First-principles data

At the PBEsol ΔSCF on r2SCAN geometries level, a Hf atom (bonded to 6 O at 2.05 to 2.76 Å and 1 Al at 2.97 Å; 2.4 Å into the amorphous HfO2 from the electrode's outer plane) in a stack of Ti3AlC(001)/a-HfO2/Ti3AlC(001) stack (remark: atoms' shifts narrowly missed their lab check; one small model of the interface; the stack's own moments are left out; a final state screened by an electron from the metal, up to 1 eV under the poorly screened one; the oxide's binding energies are probably too high) shows a Hf 4f binding-energy shift from gaseous HfF4 (Fermi-level reference for the solid, vacuum-level reference for the gas) of -9.11 eV.
At the a collision-limit estimate on ωB97M-V//PBE0-D3(BJ) level, the gas-phase reaction BeMe2 → BeMe + Me (remark: not checked against measurements) shows a log10 of an upper bound on the high-pressure rate constant in s⁻¹ at 200 °C of -27.2, a log10 of an upper bound on the high-pressure rate constant in s⁻¹ at 300 °C of -19.4 and a log10 of an upper bound on the high-pressure rate constant in s⁻¹ at 400 °C of -13.9.